Task: estimate the ωB97M-V//ωB97X-D3(BJ) result for RuH(PF3)4⁺ formation from gas-phase RuH2(PF3)4 (e⁻ + RuH2(PF3)4 → RuH(PF3)4⁺ + H + 2e⁻) (remark: not checked against measurements).
Answer: thermochemical threshold energy at 0 K 10.49 eV

Task: estimate the r2SCAN-D4//ωB97X-D3(BJ) result for the gas-phase dissociative electron attachment e⁻ + InF3(C2H4) → InF2(C2H4)⁻ (as loosely held pieces) + F (remark: not checked against measurements).
Answer: thermochemical threshold energy at 0 K 1.77 eV

Q: What does B2GP-PLYP-D3(BJ)//ωB97X-D3(BJ) give for the fragmentation of an isolated S(NH2)2 molecule into H2NS⁻ and NH2 upon electron attachment (remark: not checked against measurements)?
A: The thermochemical threshold energy at 0 K is 1.43 eV.

Task: estimate the ωB97M-V//ωB97X-D3(BJ) result for the gas-phase dissociative ionization e⁻ + SiMe2(OSiMe3)2 → SiMe2(OSiMe3) + OSiMe3⁺ (rearranged) + 2 e⁻ (parent molecule: octamethyltrisiloxane) (remark: not checked against measurements).
Answer: thermochemical threshold energy at 0 K 12.07 eV

Q: What does ωB97M-V//ωB97X-D3(BJ) give for the reaction RhH(CO)3(g) + e⁻ → RhH(CO)2(g) + CO⁺(g) + 2e⁻ (remark: not checked against measurements)?
A: The thermochemical threshold energy at 0 K is 15.61 eV.

Task: estimate the ωB97M-V//ωB97X-D3(BJ) result for the gas-phase DEA reaction ZnFBr + e⁻ → ZnF + Br⁻ (remark: not checked against measurements).
Answer: thermochemical threshold energy at 0 K 0.56 eV

Task: estimate the ωB97M-V//ωB97X-D3(BJ) result for the gas-phase ion-pair formation e⁻ + WCpH → WH⁺ + Cp⁻ + e⁻ (remark: not checked against measurements).
Answer: thermochemical threshold energy at 0 K 10.27 eV

Task: estimate the CCSD(T)//ωB97X-D3(BJ) result for the gas-phase dissociative electron attachment e⁻ + Te(iPr)Cl → Te(iPr) + Cl⁻ (remark: not checked against measurements; a structure keeps a stray imaginary mode).
Answer: thermochemical threshold energy at 0 K -0.88 eV

Task: estimate the PBE0-D3(BJ)//ωB97X-D3(BJ) result for the gas-phase ion-pair formation e⁻ + SiCl2(OMe2) → SiCl2⁻ + Me2O⁺ + e⁻ (remark: not checked against measurements).
Answer: thermochemical threshold energy at 0 K 8.95 eV

Q: What does CCSD(T)//ωB97X-D3(BJ) give for the gas-phase dissociative ionization e⁻ + AlMe3(SMe2) → AlMe2(SMe2) + CH3⁺ + 2 e⁻ (remark: not checked against measurements)?
A: The thermochemical threshold energy at 0 K is 13.40 eV.

Q: What does r2SCAN-D4//ωB97X-D3(BJ) give for the gas-phase dissociative ionization e⁻ + SnF2(OH) → SnF2 + OH⁺ + 2 e⁻ (remark: not checked against measurements)?
A: The thermochemical threshold energy at 0 K is 14.71 eV.

Task: estimate the r2SCAN-D4//ωB97X-D3(BJ) result for the gas-phase dissociative ionization e⁻ + WCl5(OMe2) → WCl5⁺ + Me2O + 2 e⁻ (remark: not checked against measurements).
Answer: thermochemical threshold energy at 0 K 9.12 eV

Q: What does r2SCAN-D4//ωB97X-D3(BJ) give for the gas-phase dissociative electron attachment e⁻ + MoCl4(NCMe)2 → MoCl4(NCMe)⁻ + MeCN (NCMe: acetonitrile) (remark: not checked against measurements)?
A: The thermochemical threshold energy at 0 K is -1.68 eV.

Q: What does r2SCAN-D4//ωB97X-D3(BJ) give for the gas-phase DEA reaction TaCl2Br2 + e⁻ → TaClBr2 + Cl⁻ (remark: not checked against measurements; a ground state's spin is unsure)?
A: The thermochemical threshold energy at 0 K is 0.98 eV.

Q: What does B2GP-PLYP-D3(BJ)//ωB97X-D3(BJ) give for the gas-phase dissociative ionization e⁻ + In(NHMe) → In + NHMe⁺ (rearranged) + 2 e⁻ (remark: not checked against measurements)?
A: The thermochemical threshold energy at 0 K is 8.70 eV.

Q: What does r2SCAN-D4//ωB97X-D3(BJ) give for the gas-phase dissociative ionization e⁻ + AsH2Et → AsH2⁺ + C2H5 + 2 e⁻ (remark: not checked against measurements)?
A: The thermochemical threshold energy at 0 K is 12.00 eV.

Q: What does ωB97M-V//ωB97X-D3(BJ) give for the gas-phase dissociative ionization e⁻ + BCl3(NHMe2) → BCl2(NHMe2) + Cl⁺ + 2 e⁻ (remark: not checked against measurements)?
A: The thermochemical threshold energy at 0 K is 18.07 eV.

Task: estimate the r2SCAN-D4//ωB97X-D3(BJ) result for the gas-phase DEA reaction MgI2 + e⁻ → MgI + I⁻ (remark: not checked against measurements).
Answer: thermochemical threshold energy at 0 K 0.34 eV

Q: What does r2SCAN-D4//ωB97X-D3(BJ) give for the gas-phase electron-impact dissociative ionization PI3 + e⁻ → I⁺ + PI2 + 2e⁻ (remark: not checked against measurements)?
A: The thermochemical threshold energy at 0 K is 12.18 eV.

Q: What does ωB97M-V//ωB97X-D3(BJ) give for the gas-phase dissociative electron attachment e⁻ + BH2(OEt) → BH(OEt) + H⁻ (remark: not checked against measurements)?
A: The thermochemical threshold energy at 0 K is 3.71 eV.

Q: What does ωB97M-V//ωB97X-D3(BJ) give for the gas-phase dissociative ionization e⁻ + Sn(OH)(dmamp) → Sn(OH) + dmamp⁺ (rearranged) + 2 e⁻ (dmamp: 1-dimethylamino-2-methyl-2-propoxo) (remark: not checked against measurements)?
A: The thermochemical threshold energy at 0 K is 8.86 eV.

Task: estimate the PBE0-D3(BJ)//ωB97X-D3(BJ) result for the formation of the WF⁺/Cl⁻ ion pair in electron collisions with free WFCl molecules (remark: not checked against measurements; a ground state's spin is unsure).
Answer: thermochemical threshold energy at 0 K 9.14 eV

Q: What does r2SCAN-D4//ωB97X-D3(BJ) give for the gas-phase dissociative electron attachment e⁻ + Si(iBu)F3 → Si(iBu)F2⁻ + F (remark: not checked against measurements)?
A: The thermochemical threshold energy at 0 K is 5.41 eV.

Task: estimate the CCSD(T)//ωB97X-D3(BJ) result for the gas-phase dissociative ionization e⁻ + Me2S → SMe⁺ + CH3 + 2 e⁻ (parent molecule: dimethyl sulfide) (remark: not checked against measurements).
Answer: thermochemical threshold energy at 0 K 12.29 eV

Q: What does ωB97M-V//ωB97X-D3(BJ) give for the electron-induced ion-pair dissociation of gaseous W(CO)4(NH3) into CO⁺ and W(CO)3(NH3)⁻ (remark: not checked against measurements)?
A: The thermochemical threshold energy at 0 K is 15.08 eV.

Q: What does ωB97M-V//ωB97X-D3(BJ) give for the gas-phase dissociative electron attachment e⁻ + SnMe3(CH2SiMe3) → SnMe3⁻ + CH2SiMe3 (remark: not checked against measurements)?
A: The thermochemical threshold energy at 0 K is 1.49 eV.

Q: What does ωB97M-V//ωB97X-D3(BJ) give for the gas-phase dissociative ionization e⁻ + InBr3(NCMe) → InBr2(NCMe)⁺ + Br + 2 e⁻ (NCMe: acetonitrile) (remark: not checked against measurements)?
A: The thermochemical threshold energy at 0 K is 9.86 eV.

Q: What does B2GP-PLYP-D3(BJ)//ωB97X-D3(BJ) give for SCl⁺ formation from gas-phase SOCl (e⁻ + SOCl → SCl⁺ + O + 2e⁻) (remark: not checked against measurements)?
A: The thermochemical threshold energy at 0 K is 14.21 eV.

Task: estimate the PBE0-D3(BJ)//ωB97X-D3(BJ) result for the gas-phase dissociative ionization e⁻ + SnEt3Cl → SnEt2Cl⁺ + C2H5 + 2 e⁻ (remark: not checked against measurements).
Answer: thermochemical threshold energy at 0 K 9.34 eV

Task: estimate the r2SCAN-D4//ωB97X-D3(BJ) result for the gas-phase dissociative ionization e⁻ + AlH(NHtBu) → AlH⁺ + NHtBu + 2 e⁻ (remark: not checked against measurements).
Answer: thermochemical threshold energy at 0 K 10.98 eV

Q: What does B2GP-PLYP-D3(BJ)//ωB97X-D3(BJ) give for the gas-phase DEA reaction Sc(SiH3)Cl2 + e⁻ → Sc(SiH3)Cl⁻ + Cl (remark: not checked against measurements)?
A: The thermochemical threshold energy at 0 K is 3.87 eV.

Q: What does PBE0-D3(BJ)//ωB97X-D3(BJ) give for the gas-phase electron-impact dissociative ionization NbH4 + e⁻ → H⁺ + NbH3 + 2e⁻ (remark: not checked against measurements; a structure keeps a stray imaginary mode)?
A: The thermochemical threshold energy at 0 K is 16.26 eV.